Simulation summary

Formula  Symmetry  Functional  Remark  Highest zone-center phonon [cm⁻¹]
Ag1 Au3 O2  R-3m  GGA-PBEsol  without LO-TO splitting  565
N2 Nb1 Ti1  P321  MACE-MPA-0 (machine-learned potential)  without LO-TO splitting  628
Ba1 O6 Pb1 Zr2  Pmm2  MACE-MPA-0 (machine-learned potential)  without LO-TO splitting  691
B1 F4 I1 Sr1  F-43m  GGA-PBE  without LO-TO splitting  987